Simulation summary

gallium(III) arsenate (GaAsO₄) in C222₁, orthorhombic, (110) slab, 10.0 Å slab by LAK → valence band maximum below the vacuum level 8.46 eV